Simulation summary

According to vdW-DF3-opt1, the point defect Sc_Y in YIrBi (P31m, trigonal) (1-in-9 replacement) has a density of states within about 0.4 eV of the Fermi level of 0.490 states/eV per atom.
According to PBEsol, Sc6Se5 (C2/m, monoclinic) has a density of states within about 0.4 eV of the Fermi level of 0.584 states/eV per atom.
At the HSE06 level, the point defect In_Au (4-fold site) in Sr2Au3Al4Sb (P-4m2, tetragonal) (1-in-12 replacement) shows a density of states within about 0.4 eV of the Fermi level of 0.342 states/eV per atom.
At the LDA level, F substituting for O (next to 2 Ti and 1 W) in WTiO4 (I-4m2) (12.5% F) shows a density of states within about 0.4 eV of the Fermi level of 0.208 states/eV per atom.
At the r2SCAN+rVV10 level, HfZrSbAs (P-6m2, hexagonal) shows a density of states within about 0.4 eV of the Fermi level of 0.296 states/eV per atom.
At the SG4 level, the point defect Sr_i^{×} in SrCaAg2 (Pmma, orthorhombic) (32-atom supercell) shows a density of states within about 0.4 eV of the Fermi level of 0.593 states/eV per atom.
At the r2SCAN-L level, a neutral P-on-Sc antisite (15-fold site) in Sc2Ni12P7 (P-6) (42-atom cell) shows a density of states within about 0.4 eV of the Fermi level of 0.524 states/eV per atom.
According to HSE06, the point defect Va_Pd^{×} (site 2 of 2) in Pd4GeSe8 (R-3m, rhombohedral) (26-atom supercell) has a density of states within about 0.4 eV of the Fermi level of 0.302 states/eV per atom.
According to r2SCAN, the point defect Sr_Co^{×} in Sr3CoIrO6 (R-3c, rhombohedral) (44-atom supercell) (remark: doubtful: the run may have ended in a false, metastable or unconverged electronic or spin state) has a density of states within about 0.4 eV of the Fermi level of 0.376 states/eV per atom, a spin polarisation near the Fermi level of -69.33 %, a net spin moment of the cell of 13 μB and a largest spin moment on one atom of 2.760 μB.
According to HSE06, Hf4Zr4C4N (C2/m, monoclinic) (remark: doubtful: the average over energy may be far from the value at the Fermi level itself, and can even change the other way) has a density of states within about 0.4 eV of the Fermi level of 0.267 states/eV per atom.
At the r2SCAN level, the point defect Va_Ni^{×} in Ni (Fm-3m, cubic) (27-atom supercell) shows a density of states within about 0.4 eV of the Fermi level of 1.151 states/eV per atom, a spin polarisation near the Fermi level of -74.31 %, a net spin moment of the cell of 18.96 μB and a largest spin moment on one atom of 0.784 μB.
According to WC, a neutral Si vacancy (site 2 of 6) in SnSi6C (P3m1) (32-atom cell) has a density of states within about 0.4 eV of the Fermi level of 0.213 states/eV per atom.
According to r2SCAN+D3(BJ)+SOC, the point defect Hf_Ta (8-fold site) in Ta4Al3 (P6/mmm, hexagonal) (1-in-16 replacement) has a density of states within about 0.4 eV of the Fermi level of 0.672 states/eV per atom.
According to LDA, Co3Ga (Pm-3m, cubic) has a density of states within about 0.4 eV of the Fermi level of 1.558 states/eV per atom, a spin polarisation near the Fermi level of -62.63 %, a largest spin moment on one atom of 1.273 μB, a magnetocrystalline anisotropy (positive for an easy axis) of 0.000 meV/atom, a magnetocrystalline anisotropy per volume (positive for an easy axis) of 0.000 MJ/m³ and an orbital moment of the most magnetic element of 0.097 μB.
According to r2SCAN+SOC, the point defect Sn_Ti in L12 TiAl3 (Pm-3m, cubic) (1-in-8 replacement) has a density of states within about 0.4 eV of the Fermi level of 0.518 states/eV per atom.
According to r2SCAN+rVV10, a neutral C interstitial in Sc2TeSe (P-6m2) (48-atom cell) has a density of states within about 0.4 eV of the Fermi level of 0.624 states/eV per atom.
At the PBEsol level, the point defect Va_Ni^{×} in Pd3NiSi4 (Pm, monoclinic) (32-atom supercell) shows a density of states within about 0.4 eV of the Fermi level of 0.283 states/eV per atom.
At the r2SCAN level, the point defect Zn_Cu^{×} in MnCu4ZnAl2 (P4/mmm, tetragonal) (32-atom supercell) shows a density of states within about 0.4 eV of the Fermi level of 0.310 states/eV per atom, a spin polarisation near the Fermi level of -20.36 %, a net spin moment of the cell of 14.48 μB and a largest spin moment on one atom of 3.673 μB.
According to r2SCAN+SOC, Sr2Ag4SbAs3 (C222, orthorhombic) has a density of states within about 0.4 eV of the Fermi level of 0.236 states/eV per atom.
According to r2SCAN+SOC, W-site vanadium in MgWRh6 (P4/mmm, tetragonal) (1-in-4 replacement) has a density of states within about 0.4 eV of the Fermi level of 0.827 states/eV per atom.
According to PBEsol, the point defect Pt_Cu in Ca2CuO3 (Immm, orthorhombic) (11.1% Pt-doped) has a density of states within about 0.4 eV of the Fermi level of 0.114 states/eV per atom.
At the r2SCAN+SOC level, Ag substituting for Mo in TaMoN (P4/nmm) (12.5% Ag) shows a density of states within about 0.4 eV of the Fermi level of 0.360 states/eV per atom.
According to r2SCAN, V6B3C (C2/m, monoclinic) has a density of states within about 0.4 eV of the Fermi level of 0.479 states/eV per atom and an energy of mixing from V3C2 and V3B2 in the Cmcm structure of -77.74 meV/atom.
According to PBEsol, the point defect P_N (site 2 of 3) in Ti7C2N5 (C2/m, monoclinic) (10% P-doped) has a density of states within about 0.4 eV of the Fermi level of 0.375 states/eV per atom.